First-principles data

formula	case	functional	remark	result
HCO adsorbed on Ni-terminated δ-Ni2Si(100) (axes b < a < c) precovered with 15.3 Si per nm²	1.05 nm² cell	rev-vdW-DF2	this method missed its lab check on clean surfaces	formation energy (against CH4(g), H2O(g) and H2(g)) 0.93 eV; change in adsorption energy from the clean surface (positive if weaker) -0.49 eV
CH2 adsorbate on Ru(0001) predosed with 1.3 dmpd per square nanometre	1.59 nm² cell, dmpd: 2,4-dimethylpentadienyl	r2SCAN+rVV10//rev-vdW-DF2	the same calculation in rev-vdW-DF2 missed its lab check on clean surfaces	formation energy (against CH4(g) and H2(g)) 0.43 eV
near-interface Ga vacancy, SiO2 on the polar faces of Al0.25Ga0.75N	5.8 Å into the Al0.25Ga0.75N from interface 1, the metal face, (0001), of Al0.25Ga0.75N against SiO2, at a site bonded to 4 N, Fermi level at the VBM of Al0.25Ga0.75N, against α-Ga	HISS	one site in one model; a broken-symmetry spin state; a hybrid's energy for a metal is a doubtful reference; not checked against measurements	formation energy (charge +1) 6.58 eV; formation energy (charge 0) 7.55 eV
CH3C(CH)NCCHN adsorbed on the Co/Si-terminated CoSi2(110) surface	-	optB88-vdW//rev-vdW-DF2	the same calculation in rev-vdW-DF2 missed its lab check	formation energy (against CH4(g), NH3(g) and H2(g)) 5.57 eV
C substituting for Si close to the interface between SiO2 and 4H-SiC(1-100)	2.1 Å into the 4H-SiC from interface 2, at a site bonded to 4 C, Fermi level at the VBM of 4H-SiC, against graphite and Si	HISS	one site in one model; not checked against measurements	formation energy (charge 0) 3.75 eV
SiHCl2 adsorbed on I-precovered (6.5 nm⁻²) Si-terminated TaSi2(10-12)	lateral cell area: 1.53 nm²	RPBE//rev-vdW-DF2	the same calculation in rev-vdW-DF2 missed its lab check on clean surfaces; the surface itself rearranges; the layer rearranges into a higher form than its reference, and a lower one may exist; an adsorbed state may be short-lived; the search may have missed a lower arrangement of the layer	formation energy (against HCl(g), SiH4(g) and H2(g)) 0.20 eV; change in adsorption energy from the clean surface (positive if weaker) 1.72 eV
adsorbed Ir(PF3)4 on Ir(111) with preadsorbed P at 5.0 atoms/nm²	lateral cell area: 1.61 nm²	rev-vdW-DF2	this method missed its lab check on clean surfaces	formation energy (against Ir(s), HF(g), PH3(g) and H2(g)) -8.18 eV
adsorbed CoCl on CoSi(100) (mixed Co/Si termination, H precoverage 15.4 nm⁻²)	lateral cell area: 1.17 nm²	optB88-vdW//rev-vdW-DF2	the same calculation in rev-vdW-DF2 missed its lab check on clean surfaces; the program warned about an electronic state	formation energy (against Co(s), HCl(g) and H2(g)) -0.55 eV; change in adsorption energy from the clean surface (positive if weaker) 0.37 eV